Simulation summary

| compound | symmetry | system | method | remark | result |
|---|---|---|---|---|---|
| rhombohedral Hf2ZrN2 | R-3m | - | GGA-PBEsol | without LO-TO splitting | highest zone-center phonon 502 cm⁻¹ |
| tetragonal Hf3SnO8 | I-42m | +3.6% (001) biaxial strain, out-of-plane dimension fixed | HSE | - | calculated band gap 4.9 eV |
| Sc3C2 | R-3c | - | GGA-PBEsol | - | volume 15 Å³ per atom |
| monoclinic ordered Cd0.75Hg0.25SnS | Cm | - | r2SCAN-L | - | density of states within about 0.4 eV of the Fermi level 0.210 states/eV per atom |
| tetragonal TlInTe2 | - | at a pressure of 6 GPa | r²SCAN | - | change in volume -15.54 % |
| rhombohedral PdPbF6 | R-3m | - | MS0 | - | calculated band gap 2.2 eV |
| Heusler VFe2Si | - | at a pressure of 7.5 GPa | OFR2 | - | calculated band gap 0.0 eV |
| monoclinic Zr2LiS4 | P2/m | in the unit cell of Zr2InS4 | GGA-PBEsol | - | mean distance to the nearest neighbour 2.630 Å; mean distance from the Li site to its 10 nearest neighbours 3.334 Å |
| monoclinic KRbCu2ZrTe4 | P2 | - | GGA-PBEsol | - | bulk modulus 26 GPa |
| orthorhombic Ti2LiAl3 | Cmmm | in the unit cell of Ti2ZnAl3 | GGA-PBEsol | - | electron-phonon coupling constant λ 0.198; electrons' mean free path at 300 K 8.794 nm |
| monoclinic Sr3Ga2As4 | C2/c | - | r²SCAN | - | volume 27 Å³ per atom |
| tetragonal Ti2ZrVGe2 | P-4m2 | - | vdW-DF3-opt2 | - | volume 17 Å³ per atom |